Simulation summary

r²SCAN+rVV10 run on CsTl(SH)2 (space group I4/m) finished: electric field gradient V_zz at Cs = -3.59 ×10²¹ V/m², η_Q(Cs) = 0.00, abs(C_Q) for Cs = 0.298 MHz, highest zero-field quadrupole resonance frequency of the Cs nuclei = 0.064 MHz, electric field gradient V_zz at Tl = -2.06 ×10²¹ V/m², η_Q(Tl) = 0.00
r²SCAN+U run on NaUI6 (space group C2) finished: electric field gradient V_zz at Na = -0.35 ×10²¹ V/m², η_Q(Na) = 0.04, abs(C_Q) for Na = 0.891 MHz, highest zero-field quadrupole resonance frequency of the Na nuclei = 0.446 MHz
r²SCAN+U+rVV10 run on Cs2PbCoBr6 (space group C2/m) finished: electric field gradient V_zz at Cs = 3.40 ×10²¹ V/m², η_Q(Cs) = 0.37, abs(C_Q) for Cs = 0.282 MHz, highest zero-field quadrupole resonance frequency of the Cs nuclei = 0.060 MHz, electric field gradient V_zz at Pb = -8.02 ×10²¹ V/m², η_Q(Pb) = 0.35
DFT (r2SCAN) run on Ba3TeO6 (barium orthotellurate) (space group Fm-3m) finished: electric field gradient V_zz at Te = 0.00 ×10²¹ V/m², electric field gradient V_zz at O = 8.15 ×10²¹ V/m², η_Q(O) = 0.00, abs(C_Q) for O = 5.05 MHz, highest zero-field quadrupole resonance frequency of the O nuclei = 1.51 MHz
r²SCAN+rVV10 run on C10H10Br2Cl4CoN2 (space group P-1) finished: electric field gradient V_zz at Co = -0.89 ×10²¹ V/m², η_Q(Co) = 0.40, abs(C_Q) for Co = 9.06 MHz, highest zero-field quadrupole resonance frequency of the Co nuclei = 1.91 MHz
DFT (r2SCAN) run on Ba2BeN2 (space group I4/mmm) finished: electric field gradient V_zz at Ba = 17.2 ×10²¹ V/m², η_Q(Ba) = 0.00, abs(C_Q) for Ba = 98.2 MHz, highest zero-field quadrupole resonance frequency of the Ba nuclei = 49.1 MHz, electric field gradient V_zz at Be = -1.64 ×10²¹ V/m², η_Q(Be) = 0.00
DFT (r2SCAN) run on Y2NbIr4Ge3 (space group P-4m2) finished: electric field gradient V_zz at Y = 2.29 ×10²¹ V/m², η_Q(Y) = 0.70, electric field gradient V_zz at Nb = 1.85 ×10²¹ V/m², η_Q(Nb) = 0.00, abs(C_Q) for Nb = 14.3 MHz, highest zero-field quadrupole resonance frequency of the Nb nuclei = 2.39 MHz
r²SCAN+rVV10 run on Rb4La3PaTe8 (space group R-3m) finished: electric field gradient V_zz at La = 2.09 ×10²¹ V/m², η_Q(La) = 0.28, abs(C_Q) for La = 10.4 MHz, highest zero-field quadrupole resonance frequency of the La nuclei = 2.22 MHz
DFT (r2SCAN) run on CaIrSb (space group Pnma) finished: electric field gradient V_zz at Ca = 0.78 ×10²¹ V/m², η_Q(Ca) = 0.13, abs(C_Q) for Ca = 0.770 MHz, highest zero-field quadrupole resonance frequency of the Ca nuclei = 0.165 MHz, electric field gradient V_zz at Sb = 12.4 ×10²¹ V/m², η_Q(Sb) = 0.00
DFT (r2SCAN) run on Zr2NiPdCu2Ga2 (space group P-4m2) finished: electric field gradient V_zz at Ga = 0.82 ×10²¹ V/m², η_Q(Ga) = 0.33, abs(C_Q) for Ga = 3.41 MHz, highest zero-field quadrupole resonance frequency of the Ga nuclei = 1.73 MHz
DFT (r2SCAN) run on Rb2CaPuO6 (space group Fm-3m) finished: electric field gradient V_zz at Rb = 0.00 ×10²¹ V/m², electric field gradient V_zz at Ca = 0.00 ×10²¹ V/m², electric field gradient V_zz at Pu = 0.00 ×10²¹ V/m², electric field gradient V_zz at O = 5.28 ×10²¹ V/m², η_Q(O) = 0.00, abs(C_Q) for O = 3.27 MHz
DFT (r2SCAN) run on TiNi6Al5 (space group Immm) finished: electric field gradient V_zz at Ti = -0.52 ×10²¹ V/m², η_Q(Ti) = 0.83, abs(C_Q) for Ti = 3.12 MHz, highest zero-field quadrupole resonance frequency of the Ti nuclei = 0.620 MHz
DFT (r2SCAN) run on Pa5Zr (space group C2/m) finished: electric field gradient V_zz at Zr = 1.85 ×10²¹ V/m², η_Q(Zr) = 0.15, abs(C_Q) for Zr = 7.89 MHz, highest zero-field quadrupole resonance frequency of the Zr nuclei = 2.36 MHz
DFT (r2SCAN) run on SrPdSn2 (space group Cmcm) finished: electric field gradient V_zz at Sr = -3.40 ×10²¹ V/m², η_Q(Sr) = 0.84, abs(C_Q) for Sr = 25.1 MHz, highest zero-field quadrupole resonance frequency of the Sr nuclei = 3.93 MHz, electric field gradient V_zz at Pd = -3.08 ×10²¹ V/m², η_Q(Pd) = 0.42
DFT (r2SCAN) run on CoAuSe2 (space group R-3m) finished: electric field gradient V_zz at Co = 4.25 ×10²¹ V/m², η_Q(Co) = 0.00, abs(C_Q) for Co = 43.2 MHz, highest zero-field quadrupole resonance frequency of the Co nuclei = 9.26 MHz, electric field gradient V_zz at Se = 10.0 ×10²¹ V/m², η_Q(Se) = 0.00
DFT (r2SCAN) run on Y2Pt4P3 (space group I-4m2) finished: electric field gradient V_zz at Y = -1.48 ×10²¹ V/m², η_Q(Y) = 0.89
DFT (r2SCAN) run on Ti5MnSn3 (space group P63/mcm) finished: electric field gradient V_zz at Mn = -6.87 ×10²¹ V/m², η_Q(Mn) = 0.03, abs(C_Q) for Mn = 54.8 MHz, highest zero-field quadrupole resonance frequency of the Mn nuclei = 16.4 MHz, electric field gradient V_zz at Sn = -13.7 ×10²¹ V/m², η_Q(Sn) = 0.37
DFT (r2SCAN) run on Ag5BiS4 (space group Immm) finished: electric field gradient V_zz at Bi = 2.86 ×10²¹ V/m², η_Q(Bi) = 0.49, abs(C_Q) for Bi = 29.2 MHz, highest zero-field quadrupole resonance frequency of the Bi nuclei = 4.77 MHz
DFT (r2SCAN) run on MnFeAs (space group P-62m) finished: electric field gradient V_zz at Mn = 2.89 ×10²¹ V/m², η_Q(Mn) = 0.25, abs(C_Q) for Mn = 23.1 MHz, highest zero-field quadrupole resonance frequency of the Mn nuclei = 6.83 MHz, electric field gradient V_zz at Fe = 3.71 ×10²¹ V/m², η_Q(Fe) = 0.05
DFT (r2SCAN) run on Zn2SnSiAs4 (space group I-42m) finished: electric field gradient V_zz at Zn = -0.41 ×10²¹ V/m², η_Q(Zn) = 0.00, abs(C_Q) for Zn = 1.20 MHz, highest zero-field quadrupole resonance frequency of the Zn nuclei = 0.361 MHz, electric field gradient V_zz at Sn = 2.48 ×10²¹ V/m², η_Q(Sn) = 0.00
r²SCAN+U run on Mg14NiCrO16 (space group Pmmm) finished: electric field gradient V_zz at Ni = -6.87 ×10²¹ V/m², η_Q(Ni) = 0.27, abs(C_Q) for Ni = 26.9 MHz, highest zero-field quadrupole resonance frequency of the Ni nuclei = 13.6 MHz, electric field gradient V_zz at Cr = -9.12 ×10²¹ V/m², η_Q(Cr) = 0.49
r²SCAN+U run on BaSr2Fe2O6 (space group I4/mmm) finished: electric field gradient V_zz at Ba = -22.8 ×10²¹ V/m², η_Q(Ba) = 0.00, abs(C_Q) for Ba = 130 MHz, highest zero-field quadrupole resonance frequency of the Ba nuclei = 65.0 MHz, electric field gradient V_zz at Sr = -6.14 ×10²¹ V/m², η_Q(Sr) = 0.00
DFT (r2SCAN) run on Sc3FeCo2 (space group P4/mmm) finished: electric field gradient V_zz at Fe = -3.77 ×10²¹ V/m², η_Q(Fe) = 0.00, electric field gradient V_zz at Co = 0.84 ×10²¹ V/m², η_Q(Co) = 0.00, abs(C_Q) for Co = 8.50 MHz, highest zero-field quadrupole resonance frequency of the Co nuclei = 1.82 MHz
r²SCAN+rVV10 run on RbAuH (space group Cmmm) finished: electric field gradient V_zz at Rb = 2.73 ×10²¹ V/m², η_Q(Rb) = 0.47, abs(C_Q) for Rb = 8.83 MHz, highest zero-field quadrupole resonance frequency of the Rb nuclei = 4.57 MHz, electric field gradient V_zz at H = 0.92 ×10²¹ V/m², η_Q(H) = 0.02
DFT (r2SCAN) run on Cs3ClF6 (space group Immm) finished: electric field gradient V_zz at Cl = -71.4 ×10²¹ V/m², η_Q(Cl) = 0.00, abs(C_Q) for Cl = 141 MHz, highest zero-field quadrupole resonance frequency of the Cl nuclei = 70.5 MHz
DFT (r2SCAN) run on CaRuPd2Ga4 (space group R-3m) finished: electric field gradient V_zz at Ca = 0.80 ×10²¹ V/m², η_Q(Ca) = 0.00, abs(C_Q) for Ca = 0.791 MHz, highest zero-field quadrupole resonance frequency of the Ca nuclei = 0.169 MHz, electric field gradient V_zz at Pd = -0.93 ×10²¹ V/m², η_Q(Pd) = 0.00
r²SCAN+rVV10 run on cubic cesium tin iodide (space group Pm-3m) finished: electric field gradient V_zz at Cs = 0.00 ×10²¹ V/m², electric field gradient V_zz at Sn = 0.00 ×10²¹ V/m², electric field gradient V_zz at I = 38.9 ×10²¹ V/m², η_Q(I) = 0.00, abs(C_Q) for I = 648 MHz, highest zero-field quadrupole resonance frequency of the I nuclei = 194 MHz
r²SCAN+rVV10 run on W(PO4)2 (space group P-3m1) finished: electric field gradient V_zz at W = 7.96 ×10²¹ V/m², η_Q(W) = 0.00, electric field gradient V_zz at P = -7.15 ×10²¹ V/m², η_Q(P) = 0.00
DFT (r2SCAN) run on ThTiSi3 (space group P63/mmc) finished: electric field gradient V_zz at Th = 1.43 ×10²¹ V/m², η_Q(Th) = 0.00, abs(C_Q) for Th = 108 MHz, highest zero-field quadrupole resonance frequency of the Th nuclei = 32.3 MHz, electric field gradient V_zz at Ti = -2.73 ×10²¹ V/m², η_Q(Ti) = 0.00
DFT (r2SCAN) run on Zr3PdPt2Al3 (space group P-62m) finished: electric field gradient V_zz at Zr = 5.14 ×10²¹ V/m², η_Q(Zr) = 0.68, abs(C_Q) for Zr = 21.9 MHz, highest zero-field quadrupole resonance frequency of the Zr nuclei = 6.11 MHz, electric field gradient V_zz at Pd = 7.54 ×10²¹ V/m², η_Q(Pd) = 0.00
DFT (r2SCAN) run on YScPTe (space group R3m) finished: electric field gradient V_zz at P = 0.05 ×10²¹ V/m², η_Q(P) = 0.00, electric field gradient V_zz at Te = 5.04 ×10²¹ V/m², η_Q(Te) = 0.00
DFT (r2SCAN) run on Rb2Lu2(Te4O10)(TeO3)2 (space group P-1) finished: electric field gradient V_zz at Rb = 3.33 ×10²¹ V/m², η_Q(Rb) = 0.95, abs(C_Q) for Rb = 10.8 MHz, highest zero-field quadrupole resonance frequency of the Rb nuclei = 6.14 MHz